Calculated properties

Task: estimate the r2SCAN result for MnPRh [P6̄2m].
Answer: volume 13.4 A^3/atom